tetragonal Sr4SbTe2Cl in #139
functional: r2SCAN meta-GGA
hole effective mass (harmonic mean over directions): 0.493 m_e

rhombohedral Cu3Na2FrP2 in #166, V_P^{0} center, 32-atom supercell, referenced to the pure elements
functional: HSE06 hybrid DFT
remark: doubtful: it includes the strain energy of another functional's geometry
formation energy: 3.23 eV